{"compound": "rhombohedral BaTiO3", "space_group": "R3m", "system": "C on Ba's site, with the pure elements as reservoirs", "method": "r²SCAN with HSE06 band edges", "remark": "not checked against measurements", "defect formation energy at mid-gap [eV]": 6.35, "q minimizing the formation energy E_f(q) at EF = Eg/2 above the VBM [e]": 2}
{"compound": "alpha-tin(II) oxide", "space_group": "P4/nmm", "system": "C-on-Sn substitution (CSn), chemical potentials referenced to the elemental phases", "method": "r²SCAN+rVV10 with HSE06 band edges", "remark": "an unsure finite-size correction; not checked against measurements", "defect formation energy at mid-gap [eV]": 4.26, "q minimizing the formation energy E_f(q) at EF = Eg/2 above the VBM [e]": 0.00}
{"compound": "monoclinic HfO2", "space_group": "P21/c", "system": "Ag on Hf's site, with the pure elements as reservoirs", "method": "rev-vdW-DF2 with HSE06 band edges", "remark": "not checked against measurements", "defect formation energy at mid-gap [eV]": 10.72, "q minimizing the formation energy E_f(q) at EF = Eg/2 above the VBM [e]": -2}
{"compound": "2H-moly disulfide", "space_group": "P6₃/mmc", "system": "Ru-on-Mo substitution (RuMo), chemical potentials referenced to the elemental phases", "method": "r²SCAN+rVV10 with HSE06 band edges", "remark": "not checked against measurements", "defect formation energy at mid-gap [eV]": 3.02, "q minimizing the formation energy E_f(q) at EF = Eg/2 above the VBM [e]": 0.00}
{"compound": "alpha-quartz germanium(IV) oxide", "space_group": "P3₁21", "system": "H interstitial defect (Hᵢ), chemical potentials referenced to the elemental phases", "method": "rev-vdW-DF2 with HSE06 band edges", "remark": "not checked against measurements", "defect formation energy at mid-gap [eV]": -0.74, "q minimizing the formation energy E_f(q) at EF = Eg/2 above the VBM [e]": 1}
{"compound": "rutile MgF2", "space_group": "P42/mnm", "system": "interstitial As, with the pure elements as reservoirs", "method": "HSE06", "remark": "a lower state may be missing; not checked against measurements", "defect formation energy at mid-gap [eV]": 6.18, "q minimizing the formation energy E_f(q) at EF = Eg/2 above the VBM [e]": 1, "charge-state +3 formation energy (EF at the VB maximum) [eV]": -6.58, "charge-state +2 formation energy (EF at the VB maximum) [eV]": -3.13, "charge-state +1 formation energy (EF at the VB maximum) [eV]": 1.44, "charge-state 0 formation energy (EF at the VB maximum) [eV]": 7.82}
{"compound": "4H-carborundum", "system": "Mn interstitial defect (Mnᵢ), chemical potentials referenced to the elemental phases", "method": "rev-vdW-DF2 with HSE06 band edges", "remark": "a lower state may be missing; not checked against measurements", "defect formation energy at mid-gap [eV]": 4.73, "q minimizing the formation energy E_f(q) at EF = Eg/2 above the VBM [e]": 1}
{"compound": "polar orthorhombic zirconium(IV) oxide", "system": "Au interstitial defect (Auᵢ), chemical potentials referenced to the elemental phases", "method": "rev-vdW-DF2 with HSE06 band edges", "remark": "a lower state may be missing; not checked against measurements", "defect formation energy at mid-gap [eV]": 6.53, "q minimizing the formation energy E_f(q) at EF = Eg/2 above the VBM [e]": 1}
{"compound": "wurtzite cadmium monosulfide", "system": "B-on-Cd substitution (BCd), chemical potentials referenced to the elemental phases", "method": "r²SCAN+rVV10 with HSE06 band edges", "remark": "not checked against measurements", "defect formation energy at mid-gap [eV]": 1.61, "q minimizing the formation energy E_f(q) at EF = Eg/2 above the VBM [e]": 1}
{"compound": "alpha-germanium(II) telluride", "system": "Ti-on-Ge substitution (TiGe), chemical potentials referenced to the elemental phases", "method": "r²SCAN+rVV10 with HSE06 band edges", "remark": "not checked against measurements", "defect formation energy at mid-gap [eV]": -0.94, "q minimizing the formation energy E_f(q) at EF = Eg/2 above the VBM [e]": 0.00}
{"compound": "hafnon (hafnium(IV) silicate)", "system": "B-on-Hf substitution (BHf), chemical potentials referenced to the elemental phases", "method": "rev-vdW-DF2 with HSE06 band edges", "remark": "not checked against measurements", "defect formation energy at mid-gap [eV]": 7.94, "q minimizing the formation energy E_f(q) at EF = Eg/2 above the VBM [e]": -1}